DFT results

When a free pair of neutral lithium and niobium atoms (lowest electronic state found, spin-unrestricted) is calculated with scalar-relativistic r²SCAN, the net number of unpaired spins (0.1 Å apart) is 4, the net number of unpaired spins (0.125 Å apart) is 4, the net number of unpaired spins (0.15 Å apart) is 4, the net number of unpaired spins (0.2 Å apart) is 4, the net number of unpaired spins (0.25 Å apart) is 4 and the net number of unpaired spins (0.3 Å apart) is 2.
We ran scalar-relativistic r²SCAN on a free pair of neutral lutetium and iridium atoms (lowest electronic state found, spin-unrestricted) and found that its net number of unpaired spins (1 Å apart) is 0.00, its net number of unpaired spins (1.1 Å apart) is 0.00, its net number of unpaired spins (1.2 Å apart) is 0.00, its net number of unpaired spins (1.5 Å apart) is 0.00, its net number of unpaired spins (1.6 Å apart) is 0.00 and its net number of unpaired spins (1.8 Å apart) is 0.00.